1. cubic diamond (C), nearest-neighbor H_i–Be_C pair, charge 0, spin 1/2, about Cs symmetry, nucleus: C with 4 C at 1.50 to 1.56 Å, 1.5 Å from the atom with the most spin: DD-PBE0 on HSE06 geometries (remark: probably depends on the cell's size) isotropic ¹³C hyperfine coupling a -7.03 MHz, axial ¹³C hyperfine coupling b (A∥ = a + 2b) 2.50 MHz, net spin on the atom (in its Voronoi cell) 0.011 electrons